First-principles data

At the sX-LDA level, the (100) BeBr4Cu2 surface (No. 121) (film 14.0 angstroms in thickness) shows an E_vac − E_CBM of 3.48 eV.